Compound  System  Method  Remark  Energy of the initial state relative to the neutral site alone and H2O in the gas [eV]  Energy of the transition state relative to the neutral site alone and H2O in the gas [eV]  Energy of the final state relative to the neutral site alone and H2O in the gas [eV]
V_O near the interface of SiO2 on Si0.75Ge0.25(110), Si0.75Ge0.25 lattice-matched in plane to Si  0.1 Å into the Si0.75Ge0.25 from interface 1, total charge 0, reaction: Si-Si + H2O → Si-OH + H-Si  r2SCAN+rVV10  one path at one site in one model; an end point may not be fully relaxed; not checked against measurements  -0.33  1.21  -0.81